First-principles data

compound & case & method & remark & result \\
\hline
H-covered AlN(0001) surface & reaction AlCl3(g) + H* → AlCl2* + HCl(g) (exchange with a surface group; the molecule's Cl atom bonds to the surface group's H atom, and the rest of the molecule stays on the surface) at a surface Al atom, fractional H surface coverage 0.75, slab supercell with 1.00 nm² surface area per side & transition-state theory on ωB97M-V//r2SCAN+rVV10 & not checked against measurements; a higher saddle may lie on the way; a lower path may exist; the barrier may be largely the molecule's release from another site & lg(r/s⁻¹) per free surface site, gas → TS, 1 Torr, 1100 °C 1.1; lg(r/s⁻¹) per free surface site, gas → TS, 1 Torr, 1350 °C 1.3; lg(r/s⁻¹) per free surface site, gas → TS, 1 Torr, 1600 °C 1.5; common logarithm of the rate constant in s⁻¹ for the adsorbed reactant to cross the barrier at 1100 °C 2.3; common logarithm of the rate constant in s⁻¹ for the adsorbed reactant to cross the barrier at 1350 °C 4.1; common logarithm of the rate constant in s⁻¹ for the adsorbed reactant to cross the barrier at 1600 °C 5.4 \\
gaseous SiH(NH2)2⁺ & singlet, cation of: diamidohydridosilicon & ωB97X-D3(BJ) & - & ZPE 1.699 eV; lowest harmonic frequency 274 1/cm; highest harmonic vibrational frequency 3666 1/cm \\